DFT results

ZrZnLi2O4 (space group Imm2) by r²SCAN => formation energy from the elements -2.58 eV per atom
BNH2 (space group Amm2) by HSE06+D3 => formation energy from the elements -0.56 eV per atom
SrZn4Al (space group Cmmm) by GGA-PBEsol => formation energy from the elements -0.23 eV per atom
ThTe2I2 (space group C2/m) by r2SCAN+rVV10 => formation energy from the elements -1.17 eV per atom
gamma′-Co3Ta by r²SCAN => formation energy from the elements -0.08 eV per atom
ThDySbO2 (space group P4/nmm) by r²SCAN => formation energy from the elements -3.02 eV per atom
HgRbGeF6 (space group P-1) by HSE => formation energy from the elements -2.42 eV per atom
CdTi2C (space group P63/mmc) by r²SCAN => formation energy from the elements -0.63 eV per atom
InHgTi6 (space group Pm-3) by r²SCAN => formation energy from the elements -0.16 eV per atom
NaLi2TaSe4 (space group I-42m) by r²SCAN => formation energy from the elements -1.17 eV per atom
SrSb2 (space group P21/m) by r2SCAN+rVV10 => formation energy from the elements -0.82 eV per atom
Zn2Ir4ReLi (space group P-6m2) by r²SCAN => formation energy from the elements -0.20 eV per atom